Compound, Case, Method, Mean C–Si distance over 3 neighbors of the defect C atom in a 64-site cell with one k-point [angstrom], "Bond length r(Cl–Si) at the defect centre (64-site cell, one-point Brillouin-zone sampling) [angstrom]", net integrated spin magnetization [μ_B]
Si (silicon), "Cl–C defect pair (Cl_i–C_Si), charge -1, Cs but nearly C3v symmetry", r2SCAN, 1.907, 2.044, 0